Computed values

1. tetragonal LuPO4 (100) on top of hexagonal InN (10-10): r²SCAN+rVV10 with HSE06 band edges valence offset (film less substrate) -2.82 eV, conduction offset (film less substrate) 4.78 eV
2. TmNi2RuBe2 [Cmmm], (221) surface, no spin: DFT-LDA surface energy 2.5 J/m2
3. rhombohedral Al2O3 (01-12) on top of tetragonal PtS (101): r²SCAN+rVV10 with HSE06 band edges valence offset (film less substrate) -2.56 eV, conduction offset (film less substrate) 4.07 eV
4. TiNiAl [Cmcm], partner: sapphire(0001): r²SCAN work of adhesion to sapphire(0001) by r2SCAN 2.11 J/m²
5. orthorhombic LaYO3 (110) on top of monoclinic MnPS3 (001): r²SCAN+rVV10 with HSE06 band edges valence offset (film less substrate) 1.04 eV, conduction offset (film less substrate) 4.41 eV
6. Fm-3m NbC(100) on I41/amd YSi2(001): r²SCAN+rVV10 work of separation 1.51 J/m², shortest distance across 1.85 Å, contact potential -0.904 eV
7. Cr4Mn3AlB16 [P3m1]: revTPSS density 5.05 g/cm³, states at Fermi level 0.30 per eV per atom
8. NaCl-type KH (110) on top of orthorhombic CsPbBr3 (010): r²SCAN+rVV10 with HSE06 band edges valence offset (film less substrate) -1.10 eV, conduction offset (film less substrate) 1.74 eV
9. orthorhombic GdAlO3 (001) on top of rhombohedral BiAlO3 (11-20): r²SCAN+rVV10 with HSE06 band edges (remark: 4f levels left out) valence offset (film less substrate) -0.360 eV, conduction offset (film less substrate) 2.80 eV
10. α-GaF3 (01-12) grown on β-TeO3 (01-12), fit 2: r²SCAN+rVV10 work of separation 2.42 J/m², shortest distance across 1.86 Å, interface dipole 0.452 eV
11. Nb2CP MAX phase, partner: Cu(111): r²SCAN work of adhesion to Cu(111) by r2SCAN 1.43 J/m², wetting ratio with Cu(111) by r2SCAN 0.46, energy of the interface with Cu(111) by r2SCAN 2.04 J/m²
12. GaAs0.0625P0.3125Sb0.625–AlP heterointerface, (110) orientation, at the in-plane lattice constant of Al0.5625Ga0.4375As: HSE06 + spin-orbit coupling electron barrier from the first layer into the second -0.158 eV, hole barrier from the first layer into the second 1.57 eV, calculated first layer's gap 0.625 eV, calculated second layer's gap 2.04 eV
13. 4H-CdBr2 (0001) [4H polytype] grown on cubic GaAs (111)A, fit 2: r²SCAN+rVV10 work of separation 0.276 J/m², shortest distance across 3.25 Å, interface dipole -0.353 eV
14. Pm-3m TiIr3(110) on Fm-3m CdF2(110), fit 2: r²SCAN+rVV10 (remark: this method failed a lab check: work of separation) work of separation 1.80 J/m²
15. Fm-3m CeO2(110) on I-42d CuGaS2(110): r²SCAN+rVV10 with HSE06 band edges valence offset (film less substrate) -2.20 eV, conduction offset (film less substrate) -0.911 eV
16. CrB-type HfAl [Cmcm]: r²SCAN shear modulus 81 GPa, Young's modulus 201 GPa
17. TiSi2 (010) (Cmcm) on a cubic InAs (110) substrate: r²SCAN+rVV10 with HSE06 band edges (remark: this method failed a lab check: a barrier's change between two metals on one substrate) electron barrier -0.353 eV, hole barrier 0.644 eV
18. Ca4Hf3GeO12 [P-1]: HSE calculated band gap 5.9 eV
19. monoclinic CuAl (001) grown on B3 AlSb (100), fit 2: r²SCAN+rVV10 shortest distance across 2.38 Å, interface dipole -0.803 eV
20. rhombohedral RbLuO2 (0001) on top of rhombohedral KLuS2 (10-14), fit 4: r²SCAN+rVV10 with HSE06 band edges valence offset (film less substrate) 2.34 eV, conduction offset (film less substrate) 4.22 eV
21. C15 PrPt2 (110) grown on cubic GaAs (110): r²SCAN+rVV10 (remark: this method failed a lab check: work of separation) work of separation 1.90 J/m²
22. trigonal HfS2 (0001) on top of tetragonal PtS (100): r²SCAN+rVV10 with HSE06 band edges valence offset (film less substrate) -1.01 eV, conduction offset (film less substrate) -0.726 eV
23. LuYO3 [P63/mmc]: an optimally tuned hybrid (PBE-based, with a spin-orbit correction) calculated excess of the least direct gap over the band gap, by the optimally tuned hybrid 0.00 eV
24. tetragonal SnO2 (101) grown on rhombohedral LiRhO2 (10-14): r²SCAN+rVV10 work of separation 1.74 J/m², shortest distance across 1.86 Å, interface dipole 1.67 eV